First-principles data

Zr<sub>2</sub>RuPdSb<sub>2</sub> (I-42d) | HSE06 + spin-orbit coupling | intrinsic charge-carrier density (n<sub>i</sub>, 600 K) 1.7e+15 per cm³ | intrinsic charge-carrier density (n<sub>i</sub>, 900 K) 1.6e+17 per cm³
Mg<sub>14</sub>ZnVO<sub>16</sub> (Pmmm) | r2SCAN+U and HSE06 | wavenumber of the most intense infrared band 391 cm-1 | integrated IR intensity (strongest peak) 5005 km/mol | combined IR intensity of all vibrational modes 19117 km/mol | highest longitudinal-optic (LO) polar mode frequency 712 cm-1
Sc<sub>6</sub>Te<sub>2</sub>S (C2/m) | DFT (r2SCAN) | plasma energy ħω_p 2.3 eV | r.m.s. band velocity at the Fermi level 0.25 ×10⁶ m/s | total DOS at the Fermi level (both spins) 0.70 per eV per atom | electron–phonon coupling constant λ 0.37 | transport e-ph coupling strength (λ<sub>tr</sub>) 0.41 | phonon energy at which the cumulative transport electron-phonon coupling reaches half its total 18 meV
Cd<sub>2</sub>P<sub>2</sub>Se<sub>6</sub> (R-3) | r2SCAN and r2SCAN+rVV10 | highest longitudinal-optic (LO) polar mode frequency 448 cm-1
BaCaMgSb2 (Cmc21), holes | HSE06 + spin-orbit coupling | peak thermoelectric power factor per relaxation time at 300 K 2.5 ×10¹⁰ W/(m K² s) | peak thermoelectric power factor per relaxation time at 600 K 7.5 ×10¹⁰ W/(m K² s) | peak thermoelectric power factor per relaxation time at 900 K 15 ×10¹⁰ W/(m K² s)
C<sub>6</sub>H<sub>6</sub>AgClN<sub>4</sub>O<sub>4</sub> (P-1), p-type transport | HSE06 + spin-orbit coupling | 600 K Seebeck coefficient when doped to 1e+18 carriers per cubic centimeter 760 μV/K | 600 K Seebeck coefficient when doped to 1e+19 carriers per cubic centimeter 561 μV/K | 600 K Seebeck coefficient when doped to 1e+20 carriers per cubic centimeter 363 μV/K | 600 K Seebeck coefficient when doped to 1e+21 carriers per cubic centimeter 163 μV/K
MnAlCrO4 (Imma) | hybrid DFT (HSE06) | ion-clamped dielectric constant 3.85 | refractive index 1.96 | birefringence 0.073 | reflectance in the transparent region below the gap 0.106 | electronic polarizability 8.39 Å³ per formula unit
matlockite-type BaIF, 600 K | r2SCAN+rVV10 | lattice thermal conductivity 1.0 W/mK | lattice contribution to thermal conductivity in the isotopically pure limit 1.0 W/mK | lattice thermal conductivity at a crystallite size of 100 nm 0.92 W/mK | thermal diffusivity of the lattice 0.72 mm²/s | C<sub>V</sub>/V 1.44 MJ/(m³ K) | anharmonic linewidth/frequency (heat-capacity-weighted, %) 6.8
Cu<sub>2</sub>CdGeTe<sub>2</sub>S<sub>2</sub> (C2) | DFT (r2SCAN) (remark: signs depend on the cell's orientation) | piezoelectric matrix element e<sub>34</sub> (stress-charge form) -0.06 C/m² | piezoelectric matrix element e<sub>36</sub> (stress-charge form) -0.05 C/m²
BiNbO4 (I41/a), electrons | r2SCAN + spin-orbit coupling | 300 K Seebeck coefficient when doped to 1e+18 carriers per cubic centimeter -743 μV/K | 300 K Seebeck coefficient when doped to 1e+19 carriers per cubic centimeter -545 μV/K | 300 K Seebeck coefficient when doped to 1e+20 carriers per cubic centimeter -347 μV/K | 300 K Seebeck coefficient when doped to 1e+21 carriers per cubic centimeter -152 μV/K
Cu<sub>4</sub>FeGe<sub>2</sub>S<sub>7</sub> (C2) | r2SCAN and PBEsol+U | elastic constant C<sub>11</sub> 130 GPa | elastic constant C<sub>12</sub> 67.5 GPa | elastic constant C<sub>13</sub> 49.5 GPa | elastic constant C<sub>22</sub> 112 GPa | elastic constant C<sub>23</sub> 70.2 GPa | elastic constant C<sub>33</sub> 127 GPa
ThFe<sub>4</sub>P<sub>12</sub> (Im-3), 600 K | DFT (r2SCAN) | frequency at 50% cumulative lattice thermal conductivity for 100 nm grains 191 cm-1 | frequency at 90% cumulative lattice thermal conductivity for 100 nm grains 277 cm-1